DFT results

formula & space group & case & method & result \\
\hline
orthorhombic In$_3$PAsSb(010) surface & Imm2 & 4.4 Å thick film & PBE & specific surface energy 0.34 J/m^2 \\
cubic Ag$_8$S$_3$O & F-43m & - & SevenNet-l3i5 (machine-learned potential) & E$_f$ -0.01 eV atom⁻¹ \\